r2SCAN+rVV10 gives a rearranged form of bare C54-TiSi2(001), after adsorbing 3.8 S per nm² (1.57 nm² cell) (remark: a rebuilt layer, which a real surface needn't reach; from a provisional projection) a mean ICOHP of the intact back bonds to Si, Ti before the modification (surface Si bonded to 1 S of the added atoms) of -2.76 eV and a mean ICOHP of the intact back bonds to Si, Ti after the modification (surface Si bonded to 1 S of the added atoms) of -2.39 eV.